DFT results

crystal & symmetry & case & functional & remark & result \\
\hline
HfZrO$_{4}$ (hafnium zirconate) & Pc, monoclinic & pair made of a La dopant on a Zr site and a missing O atom, on the O site with 1 Hf + 2 Zr neighbours at a mean 2.11 Å, net spin 0 μB at charge +1 and 1 μB at charge 0 & r2SCAN meta-GGA & - & generalized coordinate change ΔQ, charge states +1/0 2.91 amu^½ Å; maximum displacement of any atom between the q = +1 and q = 0 geometries 0.28 Å \\
monoclinic hafnium(IV) oxide & - & pair made of a N dopant on an O site and a Ta dopant on a Hf site, on the O site with 3 Hf neighbours at a mean 2.08 Å, net spin 1 μB at charge +3 and 0 μB at charge +2, in a metastable form at charge +2 & r2SCAN meta-GGA & one charge is never the lowest (negative U); the pair isn't bound at some charges & generalized coordinate change ΔQ, charge states +3/+2 2.84 amu^½ Å; maximum displacement of any atom between the q = +3 and q = +2 geometries 0.14 Å \\
wurtzite GaN & P63mc & Si on Ga's site next to a vacancy of Ga, net spin 1 μB at charge +1 and 2 μB at charge 0 & r2SCAN meta-GGA & the spin is unsure; may be a broken-symmetry spin state & generalized coordinate change ΔQ, charge states +1/0 1.36 amu^½ Å; maximum displacement of any atom between the q = +1 and q = 0 geometries 0.11 Å \\
diamond cubic elemental silicon & - & pair made of substitutional Al and substitutional Zn, net spin 1 μB at charge 0 and 0 μB at charge -1 & HSE06 hybrid DFT & - & generalized coordinate change ΔQ, charge states 0/-1 0.98 amu^½ Å; maximum displacement of any atom between the q = 0 and q = -1 geometries 0.06 Å \\